Formula	Case	Method	Remark	σ$_{nn}$(ε = 27%) [GPa]
Ga replacing Al at the Σ7 (321)[-111] symmetrical tilt grain boundary in face-centred cubic Al	52-site bicrystal, 4.9 Å wide at its narrowest, GBs every 14 Å, one Ga atom per 0.30 nm² of GB, strained along the GB normal at 0 K with lateral lattice constants fixed, ε = 0 at the pristine bicrystal length, positive = tensile	r²SCAN	not fully relaxed	6.2